{"compound": "atomic Cl adlayer on the Sc/Si-terminated ScSi(010) surface (c < a < b)", "system": "surface cell area 1.16 nm²", "method": "r2SCAN+rVV10//rev-vdW-DF2", "remark": "not checked against measurements; the surface itself rearranges; the program warned about an electronic state", "mean reaction energy per adsorbate for forming the adlayer from Cl2(g), at 8.6 nm⁻² [eV]": -2.97, "mean reaction energy per adsorbate for forming the adlayer from Cl2(g), at 10.3 nm⁻² [eV]": -2.74}
{"compound": "clean (110) facet of Mo", "system": "reaction MoOCl4 → MoOCl4* (between the inhibitors) at a full inhibitor layer of butanethiol (bound by BuSH → C4H9S* + ½ H2; 5.9 per nm²), 1.54 nm² supercell", "method": "r2SCAN+rVV10", "remark": "not checked against measurements; the adsorbed precursor is ionized, so this holds only at about one per cell; the inhibitors move aside, over an unknown barrier; the top may be a constrained point on the way into the layer", "reaction barrier from the adsorbed state [eV]": 2.25}
{"compound": "Si(100)-(2×1), with one H on each dimer atom", "system": "reaction [C4H9O3P]H* + Hf(NMe2)4 → [C4H9O3P]Hf(NMe2)3* + HNMe2 (Hf(NMe2)4 = tetrakis(dimethylamido)hafnium) at a full inhibitor layer of butylphosphonic acid (bound by BuPO3H2 + H* → PC4H10O3* + H2; 5.1 per nm²), less one molecule per cell,, 1.18 nm² cell", "method": "optB88-vdW//r2SCAN+rVV10", "remark": "not checked against measurements", "ETS relative to the separated reactants [eV]": 0.38, "reaction barrier from the adsorbed state [eV]": 1.35, "reaction energy from the separated reactants to the adsorbed products [eV]": -0.32, "reaction energy from the separated reactants to the separated products [eV]": -0.76}
{"compound": "O vacancy in amorphous In–Ga–Zn–O with a cation ratio In:Ga:Zn of 5:1:6", "system": "162-atom model no. 7", "method": "DD-PBE0", "remark": "a learned potential made the glass; not checked against measurements; the highest saddle's energy is only estimated; corrected for the glass's own relaxation", "Em (long-range, from the deepest site), q = +2 [eV]": 1.29}
{"compound": "non-crystalline Si3N4 with 4.3 surface NH2 and 4.3 surface NH per square nanometer", "system": "reaction N-H* + Hf(NMe2)4 → N-Hf(NMe2)3* + HNMe2 (Hf(NMe2)4 = tetrakis(dimethylamido)hafnium) at a full inhibitor layer of acetic acid (bound by AcOH + NH2* → C2H3O2* + NH3; 4.3 per nm²), supercell area 1.16 nm², p_gas = 10 Pa", "method": "transition-state theory on optB88-vdW//r2SCAN+rVV10", "remark": "not checked against measurements; its edge-sharing tetrahedra may be unusually reactive; one patch of a glass that a learned potential made; the slab has a lower form; with estimated vibrations", "kB T² d ln k/dT for the reaction from the adsorbed state at 250 °C [eV]": 1.41, "log10 of the forward rate constant from the adsorbed state (s⁻¹) at 250 °C": -4.5, "log10 of the reverse rate constant in s⁻¹ at 250 °C": 9.4, "base-10 logarithm of the reactive sticking coefficient, 250 °C": -14.1}
{"compound": "Br⁻ formation from gaseous SnClBr2 by electron-induced ion-pair dissociation, leaving SnClBr⁺", "method": "B2GP-PLYP-D3(BJ)//ωB97X-D3(BJ)", "remark": "not checked against measurements", "reaction threshold energy from thermochemistry at 0 K [eV]": 7.81}
{"compound": "gas-phase reaction AsH3 → AsH + H2", "method": "ωB97M-V//PBE0-D3(BJ)", "remark": "not checked against measurements", "enthalpy of reaction at 298 K [kJ mol⁻¹]": 164.4, "Gibbs free energy of reaction at 298 K and 1 bar [kJ mol⁻¹]": 130, "Gibbs free energy of reaction at 500 K and 1 bar [kJ mol⁻¹]": 106, "Gibbs free energy of reaction at 700 K and 1 bar [kJ mol⁻¹]": 81}
{"compound": "antipolar orthorhombic (Pbca) HfO2", "system": "clamped to the polar phase's (001) plane at +2% biaxial strain, in its own lowest orientation", "method": "DFT-PBEsol", "remark": "not checked against measurements", "computed VBM–CBM gap [eV]": 4.21}
{"compound": "outward diffusion of H at the ferromagnetic Co(0001) surface", "system": "2.1 × 10¹⁴ H atoms/cm², migration from the most favorable site 2.15–4.3 Å deep to the most favorable one no deeper than 2.15 Å", "method": "BEEF-vdW on rescaled rev-vdW-DF2 geometries", "overall ΔE‡ (no ZPE correction) [eV]": 0.63}
{"compound": "GeO2 on Ge(001)", "system": "O atom (bonded to 2 Ge at 1.73 to 1.74 Å with an angle of 128°; 4.8 Å into the amorphous GeO2 from the interface) in a stack", "method": "hybrid DFT (HSE06)", "remark": "one small model of the interface", "oxygen partial atomic charge (IAO scheme, ground state) [e]": -0.83}
{"compound": "InGaZnO4 in the amorphous state", "system": "O atom (bonded to 2 In and 1 Ga at 1.85 to 2.19 Å) (the higher in coupling of 2 such), defect-free, melt-quenched sample 1", "method": "r2SCAN with semicore states", "remark": "such values missed their lab check; a learned potential made the glass", "¹⁷O quadrupolar coupling constant C_Q [MHz]": 5.11}
{"compound": "gas-phase reaction B(NEt2)3 → BH(NEt2)2 + EtN=CHMe", "method": "r2SCAN-D4//PBE0-D3(BJ)", "remark": "not checked against measurements", "enthalpy of reaction at 298 K [kJ mol⁻¹]": 132.9}